Simulation summary

Hf2TiS3Se3, sheet, on the lattice of Hf2ZrS3Se3 by DFT-PBEsol -> VBM depth below vacuum 5.88 eV
CrMoO$_6$ (space group P42$_1$2, tetragonal) by SevenNet-0 (machine-learned potential) -> lowest Γ-point phonon frequency excluding acoustic modes (imaginary reported as negative) -339.4 cm⁻¹
FeCoP (space group Amm2, orthorhombic) by RPBE -> N(E) within ~0.2 eV of E$_F$ 0.514 states/eV per atom, electron spin polarization in an energy window around E$_F$ -71.44 %, maximum atom-resolved spin moment 2.105 Bohr magnetons
gamma'-MoC (space group P63/mmc) by DFT-PBE -> average volume per atom 10.5 A^3/atom